Calculated properties

orthorhombic Fe<sub>7</sub>Co [Immm] was studied in DFT-r2SCAN, where its E<sub>f</sub> equals -0.07 eV per atom. monoclinic ordered Ba<sub>0.5</sub>Ca<sub>1.5</sub>Ni [C2/m] was studied in r2SCAN+rVV10, where its free-carrier plasma frequency equals 2.04 eV, its r.m.s. Fermi speed equals 2.75 ×10⁵ m/s, its bulk resistivity × electron mean free path equals 35.6 ×10⁻¹⁶ Ω m², its minimum plasma energy ħω_p equals 1.95 eV, its max. plasma freq. equals 2.20 eV and its resistivity scaling figure of merit ρλ for the best axis equals 32.1 ×10⁻¹⁶ Ω m². orthorhombic MnPdS<sub>4</sub> [Imma] was studied in DFT-r2SCAN, where its effective mass of holes in the a direction equals 0.37 m_0, its hole effective mass along b equals 1.9 m_0 and its hole effective mass along c equals 2.1 m_0. cubic Ca<sub>3</sub>Cr<sub>2</sub>Ti<sub>3</sub>O<sub>12</sub> [Ia-3d] was studied in r2SCAN+U shifted to the HSE06 gap, where its direct absorption edge (α = 10 μm⁻¹) equals 5.53 eV, its 589 nm absorption coefficient due to k-conserving transitions equals 0.00 per μm and its theoretical maximum power conversion efficiency of a 0.5 μm thick solar cell from direct absorption equals 0.0 %.